First-principles data

Compound  System  Method  Remark  Result
fluorinated monoclinic HfO2(-111) surface with 18.3 F atoms per nm²  one impact of a neutral 15 eV Ar atom, incident along the normal, aimed at a point 0.1 Å from the highest atom, which is F, on a line that passes 0.08 Å from F 1.8 Å above the top and 0.69 Å from Hf at the top, slab at 0 K, depths below the host's highest atom, negative above it  r²SCAN molecular dynamics  the total energy wasn't well conserved; one trajectory, not a mean  slab kinetic energy at 1.3 fs 0.00 eV; slab kinetic energy at 8.9 fs 0.00 eV; slab kinetic energy at 16.7 fs 0.10 eV; slab kinetic energy at 26.3 fs 3.05 eV; slab kinetic energy at 28.7 fs 3.25 eV; slab kinetic energy at 69.6 fs 7.33 eV
NH2- and NH-containing a-Si3N4 in a rearranged atomic configuration  one impact of a neutral 25 eV Ar atom, incident along the normal, aimed at a point 0.1 Å from the highest Si atom, on a line that passes 0.60 Å from H 0.7 Å above the top and 0.66 Å from N at the top, slab at 0 K, depths below the host's highest atom, negative above it  r²SCAN molecular dynamics  the total energy wasn't well conserved; one trajectory, not a mean; a learned potential made the glass  slab kinetic energy at 215.2 fs 7.04 eV; slab kinetic energy at 337.1 fs 7.07 eV
uncovered W(100) substrate  one impact of a neutral 8 eV He atom, target at 0 K, bombarded at normal incidence, line of incidence 1.81 and 1.89 Å from two W atoms in the top surface plane, depth zero at the highest host atom, negative on the vacuum side  r²SCAN molecular dynamics  one trajectory, not a mean  slab kinetic energy at 0.7 fs 0.00 eV; slab kinetic energy at 4 fs 0.00 eV; slab kinetic energy at 7.4 fs 0.00 eV; slab kinetic energy at 10.8 fs 0.00 eV; slab kinetic energy at 14.6 fs 0.01 eV; slab kinetic energy at 19.1 fs 0.03 eV
amorphous SiO2 with 1.4 free OH groups per nm²  one impact of a neutral 15 eV Ar atom, incident along the normal, aimed at a point 0.1 Å from the highest Si atom, on a line that passes 1.28 Å from O at the top and 1.96 Å from H 0.1 Å above the top, slab at 0 K, depths below the host's highest atom, negative above it  r²SCAN molecular dynamics  one trajectory, not a mean; a learned potential made the glass  slab kinetic energy at 1.3 fs 0.00 eV; slab kinetic energy at 8.8 fs 0.00 eV; slab kinetic energy at 16.3 fs 0.06 eV; slab kinetic energy at 25.3 fs 1.57 eV; slab kinetic energy at 35.8 fs 5.15 eV; slab kinetic energy at 40.3 fs 6.08 eV
bare Pt(111)  one impact of a neutral 4 eV Xe atom, incident at 45° from the normal, on a line that passes 1.63 Å from Pt at the top and 1.95 Å from Pt at the top, slab at 0 K, depths below the host's highest atom, negative above it  r²SCAN molecular dynamics  one trajectory, not a mean  slab kinetic energy at 159.9 fs 0.30 eV; slab kinetic energy at 171.9 fs 0.49 eV; slab kinetic energy at 243.9 fs 0.48 eV; slab kinetic energy at 315.9 fs 0.45 eV; slab kinetic energy at 387.9 fs 0.90 eV; slab kinetic energy at 459.9 fs 0.52 eV
Cl-terminated Si(100)-(2×1) (one Cl per dimer atom)  one impact of a neutral 50 eV Ar atom, incident along the normal, aimed at a point 0.1 Å from the highest atom, which is Cl, on a line that passes 0.10 Å from Cl 1.9 Å above the top and 0.67 Å from Si at the top, slab at 0 K, depths below the host's highest atom, negative above it  r²SCAN molecular dynamics  one trajectory, not a mean  slab kinetic energy at 508.8 fs 10.71 eV
uncovered Ru(0001) substrate  one impact of a neutral 15 eV Ar atom, impact along the surface normal, target point offset 0.1 Å from the center of the largest top-layer opening, initial lateral distances 1.46 and 1.58 Å to top Ru atoms, substrate temperature 0 K, depths referenced to the highest host atom, positive inward  r²SCAN molecular dynamics  one trajectory, not a mean  slab kinetic energy at 56.7 fs 6.57 eV; slab kinetic energy at 76 fs 3.24 eV; slab kinetic energy at 91.2 fs 3.00 eV; slab kinetic energy at 105.4 fs 3.66 eV; slab kinetic energy at 119.4 fs 3.11 eV; slab kinetic energy at 133.4 fs 3.20 eV
1L-MoS2  one impact of a neutral 15 eV Ar atom, incident along the normal, aimed at a point 0.1 Å from the highest Mo atom, on a line that passes 1.77 Å from S at the top and 1.80 Å from S at the top, slab at 0 K, depths below the host's highest atom, negative above it  r²SCAN molecular dynamics  one trajectory, not a mean  slab kinetic energy at 1.3 fs 0.00 eV; slab kinetic energy at 8.9 fs 0.00 eV; slab kinetic energy at 16.7 fs 0.02 eV; slab kinetic energy at 25.1 fs 0.32 eV; slab kinetic energy at 31.5 fs 1.37 eV; slab kinetic energy at 43.4 fs 3.88 eV